First-principles data

Task: estimate the r2SCAN result for Ta3Be2Si in Cmcm (species: O2).
Answer: energy liberated on incorporation of O2 11.26 eV per molecule and first-step gravimetric O2 capacity 2.7 %

Task: estimate the r2SCAN result for PtGe2 in Pnnm (species: O2 Si).
Answer: energy liberated on incorporation of O2 5.42 eV per molecule, first-step gravimetric O2 capacity 4.7 %, negative of the energy of reaction with solid silicon 0.34 eV per Si atom and first-step mass gain due to Si uptake 8.3 %

Q: What does r2SCAN give for LaMnTi2O6 in P42/nmc (species: O2)?
A: The energy liberated on incorporation of O2 is 8.19 eV per molecule and the first-step gravimetric O2 capacity is 2.1 %.

Q: What does r2SCAN give for WNb2B2 in P4/mbm (species: O2)?
A: The energy liberated on incorporation of O2 is 7.54 eV per molecule and the first-step gravimetric O2 capacity is 32.7 %.

Q: What does r2SCAN+rVV10 give for KBa2BiI2 in P-3m1 (species: O2)?
A: The energy liberated on incorporation of O2 is 8.66 eV per molecule and the first-step gravimetric O2 capacity is 0.6 %.

Q: What does r2SCAN give for SnAlTaTi5O in Pmn2_1 (species: O2)?
A: The energy liberated on incorporation of O2 is 11.00 eV per molecule and the first-step gravimetric O2 capacity is 1.2 %.

Task: estimate the r2SCAN result for IrOsY in Imma (species: O2).
Answer: energy liberated on incorporation of O2 11.50 eV per molecule and first-step gravimetric O2 capacity 2.5 %

Task: estimate the r2SCAN result for AlV2O4 in Fd-3m (species: O2).
Answer: energy liberated on incorporation of O2 6.91 eV per molecule and first-step gravimetric O2 capacity 4.1 %

Q: What does r2SCAN+D4 give for MoTe2 in R32 (species: O2)?
A: The energy liberated on incorporation of O2 is 5.52 eV per molecule and the first-step gravimetric O2 capacity is 9.1 %.

Q: What does r2SCAN give for Y6Pd16Al7 in Fm-3m (species: O2)?
A: The energy liberated on incorporation of O2 is 11.63 eV per molecule and the first-step gravimetric O2 capacity is 1.0 %.

Q: What does r2SCAN give for VTiB3 in Cmcm (species: O2)?
A: The energy liberated on incorporation of O2 is 8.01 eV per molecule and the first-step gravimetric O2 capacity is 4.1 %.

Task: estimate the r2SCAN result for AlHf9Si4 in Fmmm (species: O2).
Answer: energy liberated on incorporation of O2 11.06 eV per molecule and first-step gravimetric O2 capacity 0.6 %